DFT results

an isolated pair of neutral Ar and Fe atoms, lowest electronic state found, spin-unrestricted by scalar-relativistic r²SCAN → twice the total spin projection (2S_z) at 0.2 Å 0.00, twice the total spin projection (2S_z) at 0.25 Å 0.00, twice the total spin projection (2S_z) at 0.3 Å 0.00, twice the total spin projection (2S_z) at 0.35 Å 0.00, twice the total spin projection (2S_z) at 0.4 Å 0.00, twice the total spin projection (2S_z) at 0.45 Å 0.00
non-crystalline Si3N4 with 4.3 surface NH2 and 4.3 surface NH per square nanometer, reaction [C4H11O3Si]* + Mo(CO)6 → [C4H11O3Si]Mo(CO)5* + CO at a full inhibitor layer of butyltrihydroxysilane (bound by Si(nBu)(OH)3 + NH2* → SiC4H11O3* + NH3; 3.4 per nm²), less one molecule per cell,, 1.16 nm² of surface per supercell by r²SCAN+rVV10 (remark: not checked against measurements; an unconfirmed saddle; its edge-sharing tetrahedra may be unusually reactive; one patch of a glass that a learned potential made; the reference layer relaxed to a lower form; the slab has a lower form) → transition-state energy relative to the separated reactants 0.57 eV, barrier height measured from the adsorbed state 1.39 eV
non-crystalline In–Ga–Zn oxide with [In]:[Ga]:[Zn] = 4:1:1, In atom (bonded to 4 O at 2.05 to 2.10 Å), quenched, defect-free, sample ID 3 by LAK on r²SCAN geometries (remark: such values missed their lab check, which had only other elements; a learned potential made the glass) → ¹¹⁵In C_Q 63 MHz
the gas-phase reaction V(NHMe)4 → VH(NHMe)3 + HN=CH2 by PBE0-D3(BJ) (remark: not checked against measurements; the saddle lies below the separated products) → enthalpy of activation at 298 K (one step) 199.5 kJ/mol, entropy change from reactants to transition state at 298 K and 1 bar, one step 3 J/(mol K)
Hf⁺ + H + 2e⁻ channel of gas-phase HfH electron ionization by B2GP-PLYP-D3(BJ)//ωB97X-D3(BJ) (remark: not checked against measurements; includes a large, rough spin-orbit shift; an atom's spin-orbit lowering may be too small) → thermodynamic threshold (T = 0 K) 9.14 eV
tetragonal SrTiO3 (space group I4/mcm), point defect Al_Ti, spin-1 center in the +1 charge state, symmetry close to C1 by PBEsol on HSE06 geometries (remark: some of the distortion may be the host's own) → total spin-up minus spin-down population of the Al atoms -0.01 electrons, total spin-up minus spin-down population of the O atoms 2.14 electrons, total spin-up minus spin-down population of the Sr atoms -0.02 electrons, total spin-up minus spin-down population of the Ti atoms -0.11 electrons
silanol-terminated SiO2 (α-cristobalite, (101) face) with 4.9 single ≡Si–OH sites per nm², C atom (in C8H21HfN2; bonded to 3 H and C; one of 4 alike) of the adsorbed product of the step O-Hf(NEt2)3* → O-HfH(NEt2)2* + EtN=CHMe (earlier: Hf(NEt2)4 binds at O-H and loses NEt2 as HNEt2), adsorbate coverage of 0.61 per nm² by r²SCAN on r²SCAN+rVV10 geometries (remark: the product may have lower forms) → atoms-in-molecules (AIM) charge on C in the ground state -0.01 e, final-state Bader charge of C, including the core-hole charge -1.09 e, increase in the adsorbate's Bader electron population with the core hole (an overestimate of the charge transfer) 0.09, difference between the highest and lowest initial-state C 1s shifts of like atoms 0.46 eV
Ge(100)-(2×1):H with one H per dimer atom, SiH3Cl adsorbed, 10 Pa gas pressure, 1.28 nm² cell by transition-state theory on r²SCAN+rVV10 (remark: not checked against measurements) → lg θeq for molecular adsorption at 250 °C, with no reactions considered -9.2